{"compound": "O-vacancy–2H complex near the interface of an orthorhombic Hf0.5Zr0.5O2(100) layer on amorphous SiO2", "system": "orthorhombic Hf0.5Zr0.5O2 side, distance to interface 1 = 1.8 Å", "method": "HISS", "remark": "one site in one model; the same calculation in HSE06 missed its lab check", "Fermi energy, from the orthorhombic Hf0.5Zr0.5O2 VBM, at which charge states 0 and -1 are equally stable [eV]": 5.77, "Fermi energy, from the orthorhombic Hf0.5Zr0.5O2 VBM, at which charge states 0 and -2 are equally stable [eV]": 5.89, "Fermi energy, from the orthorhombic Hf0.5Zr0.5O2 VBM, at which charge states -1 and -2 are equally stable [eV]": 6.01}
{"compound": "the reactant complex of the gas-phase protolysis Nb(CH3)3Cl2 + HCOOH → Nb(HCOO)(CH3)3Cl + HCl", "system": "singlet", "method": "r²SCAN-D4//ωB97X-D3(BJ)", "remark": "not checked against measurements", "ΔH(298 K) relative to separated reactants [kJ mol⁻¹]": -33.0}
{"compound": "In-Zn-O in the amorphous phase (In:Zn at. ratio 1:2)", "system": "O atom (bonded to 1 In and 3 Zn; 3.12 Å from the defect) at an O vacancy (charge +2; the missing O was bonded to 2 In and 2 Zn; nearest metals Zn at 2.2 Å, In at 2.5 Å, In at 2.6 Å, Zn at 2.7 Å and Zn at 3.1 Å)", "method": "HSE06 on r²SCAN geometries", "remark": "such values missed their lab check; a learned potential made the glass", "¹⁷O NMR quadrupolar coupling parameter C_Q [MHz]": 2.24}
{"compound": "bare Ta(110)", "system": "Cl atom (bonded to 4 Ta of the surface) of reacted WCl5 (split into ClW (on Ta) and 4 × Cl (on Ta)), coverage 0.81 per nm²", "method": "PBEsol ΔSCF on r²SCAN+rVV10 geometries", "remark": "its lab check passed, but had no case like this; other products may be lower", "BE(Cl 2p3/2) relative to the Fermi edge with single-line experimental calibration [eV]": 199.93}
{"compound": "ligand dissociation RhO(acac)* → acac* + RhO* on the (100) facet of Rh", "system": "acac: acetylacetonate", "method": "r²SCAN+rVV10//rev-vdW-DF2", "remark": "the same calculation in rev-vdW-DF2 missed its lab check", "activation barrier relative to the adsorbed reactant [eV]": 0.69}
{"compound": "a-In–Ga–Zn–O with cation ratio In:Ga:Zn = 1:4:1", "system": "Ga atom (bonded to 5 O; to 6 O without the defect; 2.31 Å from the defect) at an O vacancy holding two H (charge 0; as two H on metals; the missing O was bonded to 1 In, 1 Ga and 2 Zn; nearest metals Zn at 1.9 Å, Zn at 2.0 Å, In at 2.2 Å, Ga at 2.3 Å and Ga at 3.6 Å)", "method": "r2SCAN", "remark": "not checked against measurements; a learned potential made the glass; includes a lasting rearrangement of the glass; with the core hole its sign may differ", "initial-state gallium 1s core-electron binding energy minus its mean value in the film without defects [eV]": 0.54, "change in the atom's initial-state Ga 1s binding energy on introducing the defect [eV]": 0.20}
{"compound": "monoclinic zirconium dioxide", "system": "chromium substituting for zirconium, charge +2, atom: O with 1 Cr at 1.74 Å and 3 Zr at 2.39 to 2.86 Å, 1.7 Å from the defect", "method": "r²SCAN ΔSCF", "remark": "such values missed their lab check; metastable, as the same atoms form a lower defect; the ground state's spin is unsure; less sure, as charge may have moved towards the hole", "O 1s BE shift referenced to the same crystallographic site in the pristine host [eV]": 0.75, "O 1s core-level binding energy shift relative to the average over O sites in the perfect crystal [eV]": 0.97, "screening contribution to the O 1s binding-energy shift with respect to the corresponding site in the pristine crystal [eV]": -1.03}
{"compound": "amorphous InGaZnO4 of low density (4.75 g/cm³)", "system": "Ga atom (neighbours O at 1.82, 1.82, 1.88 and 1.89 Å; nearest metal Ga at 2.93 Å; 3.99 Å from the defect) at an O vacancy holding one H (charge 0; as H on metal; the missing O was bonded to 1 In, 1 Ga and 1 Zn; nearest metals In at 2.1 Å, Zn at 2.1 Å, Ga at 3.0 Å, Ga at 3.5 Å and Zn at 3.7 Å)", "method": "r2SCAN", "remark": "a learned potential made the glass; this form is never the stable one in HSE06", "s-projected atomic spin population (PAW sphere) [electrons]": 0.001, "atomic p spin population (PAW sphere) [electrons]": 0.001, "net spin of d character in the atom's projector augmented-wave sphere [electrons]": 0.001}
{"compound": "In-Ga-O in the amorphous phase (In:Ga at. ratio 1:5)", "system": "Ga atom (with a share of the trapped electrons; neighbours O at 1.92, 1.95 and 1.96 Å; H at 2.03 Å; nearest metal Ga at 2.38 Å; 1.36 Å from the defect) at an O vacancy holding one H (charge -1; as H on metal; the missing O was bonded to 3 Ga; nearest metals Ga at 1.4 Å, Ga at 1.9 Å, Ga at 2.0 Å, Ga at 3.2 Å and Ga at 3.5 Å)", "method": "LAK ΔSCF on r²SCAN geometries", "remark": "not checked against measurements; a learned potential made the glass; metals trap two of the electrons, and in HSE06 such forms are almost never as stable as charge +1; without the cell's charged background, about 0.2 eV higher per unit of positive charge", "Ga 2p core-level binding energy shift relative to the Ga average in the defect-free film [eV]": -0.32}
{"compound": "reaction Ru(PhEt)(chd)(g) + 37/3 O3(g) → Ru(s) + 14 CO2(g) + 9 H2O(g)", "system": "PhEt: ethylbenzene, chd: 1,3-cyclohexadiene", "method": "rev-vdW-DF2", "remark": "this method missed its lab check, putting depositions too far uphill", "reaction energy from total electronic energies [eV]": -93.01, "ΔG_rxn (200 °C, each gas at 1 bar) [eV]": -99.06, "ΔG_rxn (300 °C, each gas at 1 bar) [eV]": -100.43, "ΔG_rxn (400 °C, each gas at 1 bar) [eV]": -101.78}
{"compound": "substitutional S at the Ti site 2.8 Å below the Si/Ti-terminated C54-TiSi2(131) surface", "system": "a < b < c setting, S relaxes off-site", "method": "BEEF-vdW on rescaled rev-vdW-DF2 geometries", "remark": "the same calculation in rev-vdW-DF2 missed its lab check on pure metals; metastable, as a structure with a displaced host atom lies lower", "substitution energy of S for Ti (S referenced to gas-phase H2S minus H2, Ti to solid Ti) [eV]": 3.85, "E_segr from a like site at 4.6 Å depth to this site (negative if exothermic) [eV]": 0.10}
{"compound": "ordered In0.5Al0.5P", "space_group": "P-4m2, tetragonal", "system": "niobium substituting for indium", "method": "r2SCAN", "d_min(Nb–P), q = +2 [Å]": 2.43, "Δr(Nb) from the lattice site, q = +2 [Å]": 0.03, "d_min(Nb–P), q = +1 [Å]": 2.46, "Δr(Nb) from the lattice site, q = +1 [Å]": 0.02, "d_min(Nb–P), q = 0 [Å]": 2.48, "Δr(Nb) from the lattice site, q = 0 [Å]": 0.01}
{"compound": "vacant O site near the amorphous SiO2/monolayer MoS2 interface", "system": "8.0 Å into the amorphous SiO2 from interface 1, total charge 0, reaction: Si-Si + H2O → Si-OH + H-Si", "method": "RPBE + transition-state theory with a kT/h prefactor", "remark": "one path at one site in one model; may include a change elsewhere in the stack; not checked against measurements", "base-10 logarithm of the zero-point-corrected forward rate in s⁻¹ at 125 °C": 7.6, "base-10 logarithm of the zero-point-corrected forward rate in s⁻¹ at 400 °C": 10.0, "log10 of the ZPE-corrected reverse rate constant in s⁻¹ at 125 °C": -23.1, "log10 of the ZPE-corrected reverse rate constant in s⁻¹ at 400 °C": -8.1}
{"compound": "reaction C2H6* → 2 CH3* on Al/Cu-terminated θ-CuAl2(101)", "method": "harmonic transition-state theory on r²SCAN+rVV10//rev-vdW-DF2", "remark": "the same calculation in rev-vdW-DF2 missed its lab check on barriers", "base-10 logarithm of the forward reaction rate constant in s⁻¹ at 200 °C": -10.3, "base-10 logarithm of the forward reaction rate constant in s⁻¹ at 300 °C": -6.3, "base-10 logarithm of the forward reaction rate constant in s⁻¹ at 400 °C": -3.4, "log₁₀(k_−1/s⁻¹), reverse step, per site with θ = 1 for each reacting adsorbate, T = 300 °C": -9.0, "log10 of the probability of reaction per surface impingement from the gas at 300 °C": -18.4}
{"compound": "NiSi(010) (Pnma, b < a and b < c) with 10.6 O atoms per nm² adsorbed on the clean surface", "system": "cell area 1.13 nm²", "method": "r²SCAN+rVV10", "remark": "a rebuilt layer, which a real surface needn't reach; the starting surface has a lower form", "number of broken back bonds per cell": 35}
{"compound": "antipolar Pbca-ZrO2 with 3.12% of the host cations replaced by zinc and 3.12% by molybdenum", "system": "no applied stress, one SQS realization with cell contents Zr30ZnMoO64", "method": "LDA", "remark": "not checked against measurements", "energy above the polar orthorhombic phase (Pca2_1) [meV per formula unit]": -13.3}
{"compound": "the aqueous cleavage of the Si-O bond of SiF3-OHf(OH)3 (a cluster model of a silicate of Hf) by H3PO4", "system": "3 further explicit waters, etchant at 1 mol/L, associative path", "method": "ωB97M-V/SMD//B3LYP-D4", "remark": "this method missed its lab check; the change with temperature is unreliable; the metal has fewer neighbors than in many solids, so may react far more easily than its film; the metal may hold too few waters; forms with a further bridge, which can be much lower, were left out", "Gibbs free energy barrier at 80 °C (largest rise from the reactants or any preceding minimum) [kJ mol⁻¹]": 54.0, "log10 of the pseudo-first-order Eyring rate constant per bond in s⁻¹ at 80 °C and 1 mol/L etchant": 4.9, "Gibbs free energy barrier at 160 °C (largest rise from the reactants or any preceding minimum) [kJ mol⁻¹]": 53.4, "log10 of the pseudo-first-order Eyring rate constant per bond in s⁻¹ at 160 °C and 1 mol/L etchant": 6.5}
{"compound": "rutile (titania)", "system": "technetium substituting for titanium, charge -2, spin 3/2, about Cs symmetry, nucleus: Tc with 6 O at 1.97 to 2.06 Å, part of the defect and with the most spin", "method": "r²SCAN on HSE06 geometries", "remark": "this charge is never the stable one", "atomic spin population (Voronoi partitioning) [electrons]": 1.676}
{"compound": "Sb-substituted CdTe (F-43m, 6.25% Sb occupancy on the Te site, 9.0×10²⁰ cm⁻³)", "system": "periodic dopant array, charge state q = 0, cell fixed to the undoped r2SCAN+rVV10 lattice, no SOC", "method": "r2SCAN", "remark": "the same calculation in HSE06 missed its lab check", "blue shift of the absorption edge [eV]": 0.230}
{"compound": "the reaction RuH2(PF3)4* → RuH2(PF3)3* + PF3* on Al-terminated RuAl(100) precovered with 4.3 C2H5 per nm²", "system": "1.61 nm² cell", "method": "optB88-vdW//rev-vdW-DF2", "remark": "the same calculation in rev-vdW-DF2 missed its lab check on clean surfaces' barriers; an adsorbed state may be short-lived; only a state on top of the layer, and a chemisorbed one may have been missed; the barrier may be too high, as the path starts above the reactants' lowest state", "activation barrier relative to the adsorbed reactant [eV]": 1.35}
{"compound": "In-Ga-O in the amorphous phase (In:Ga at. ratio 2:1)", "system": "O atom (bonded to 3 In and 1 Ga; 3.57 Å from the defect) at two interstitial H from a split H2 (charge 0; as one H on metal and a hydroxyl; the metals nearest to either H are In at 1.7 Å, Ga at 2.5 Å, In at 2.7 Å, In at 2.8 Å and In at 3.0 Å)", "method": "LAK on r²SCAN geometries", "remark": "such values missed their lab check; a learned potential made the glass", "¹⁷O NMR quadrupolar coupling parameter C_Q [MHz]": -3.25}
{"compound": "alpha-aluminum oxide", "space_group": "R-3c, rhombohedral", "system": "magnesium substituting for aluminum adjacent to fluorine substituting for oxygen, charge -1, spin 1/2, about C1 symmetry, nucleus: Al with 5 O at 1.83 to 2.00 Å, 2.69 Å from the atom with the most spin", "method": "PBEsol on HSE06 geometries", "remark": "this charge is never the stable one; the isotropic part lacks core polarization", "²⁷Al Fermi contact coupling A_iso [MHz]": 214, "²⁷Al anisotropic hyperfine constant b (A∥ = a + 2b) [MHz]": 8.68}
{"compound": "HfO2(001) (monoclinic, fluorinated, bridging F: 7.6 nm⁻²)", "system": "surface Hf atom (bonded to 4 O and 2 F, and to Cl of the adsorbate; 1.0 Å below the adsorbate-free surface's top heavy atom; Hf-O 1.93 to 2.24 Å, Hf-F 2.09 to 2.12 Å, Hf-adsorbate Cl 2.97 Å) beside intact adsorbed AlCl3, adsorbate coverage of 0.95 per nm²", "method": "r²SCAN on r²SCAN+rVV10 geometries", "remark": "one of several forms of this termination; the surface is metastable, as it has a lower form", "Bader effective charge of hafnium in the ground state [e]": 2.66, "QTAIM charge of Hf in the presence of the core hole, including the hole's charge [e]": 2.81}
{"compound": "a shorted capacitor of wurtzite Al0.67Sc0.33N (0001) between Ti-ended TiN(111) electrodes", "system": "8 cation planes thick, ordered alloy with zigzag chains of the rarer cation, rock-salt TiN strained to fit the film, abrupt single-domain model, with Ta in place of the metal of the electrode's first plane at its top interface, polarized toward the top interface", "method": "PBEsol on r²SCAN+rVV10 geometries", "remark": "not checked against measurements; the electrode is strained by up to 5.6%", "out-of-plane E-field in the film (negative if depolarizing) [MV/cm]": 4.7}